Q: What does HSE06 (partly with r2SCAN force constants) + T-matrix and Boltzmann transport give for substitutional vanadium on the carbon site in 3C-silicon carbide (F-43m, no. 216) (charge state +3, V relaxed off-center, resembling an interstitial–vacancy pair, free-carrier scattering neglected) (remark: the same calculation in r2SCAN missed its lab check on dopants that give free carriers; the defect's scattering is probably a little low; may not be converged in the phonon mesh)?
A: The defect density required to reduce the lattice thermal conductivity by 10% at 300 K is 1.9e+18 per cm³ and the defect density required to reduce the lattice thermal conductivity by 50% at 300 K is 3.1e+19 per cm³.

Q: What does HSE06 (partly with r2SCAN force constants) + T-matrix and Boltzmann transport give for the point defect C_i in wurtzite aluminum nitride (P63mc, no. 186) (q = +2, w/o free-carrier scattering, directional avg.) (remark: the same calculation in r2SCAN missed its lab check on dopants that give free carriers; the defect's scattering is probably a little low; from a small supercell, whose images affect the defect strongly; rough, as a distortion around the defect is nearly unstable)?
A: The defect density required to reduce the lattice thermal conductivity by 10% at 300 K is 2.1e+18 per cm³ and the defect density required to reduce the lattice thermal conductivity by 50% at 300 K is 3.1e+19 per cm³.